scalar-relativistic MP2 predicts that the osmium–iridium neutral-atom pair in isolation (lowest electronic state found, head-on collision, by centre-of-mass energy) (remark: not checked against measurements; lacks spin-orbit coupling, which matters here) has a distance of closest approach (at 30 eV) of 1.428 Å and a distance of closest approach (at 100 eV) of 1.216 Å. scalar-relativistic CCSD(T) gives the silicon–titanium neutral-atom pair in isolation (lowest electronic state found, head-on collision, by centre-of-mass energy) (remark: not checked against measurements) a distance of closest approach (at 10 eV) of 1.424 Å, a distance of closest approach (at 30 eV) of 1.185 Å, a distance of closest approach (at 300 eV) of 0.672 Å, a distance of closest approach (at 1000 eV) of 0.4373 Å and a distance of closest approach (at 3000 eV) of 0.2839 Å.